Within MGGAC, a freestanding sheet of Li2TeI6 [R-3, rhombohedral] (2 layers) is found to have an ionization potential of 6.86 eV.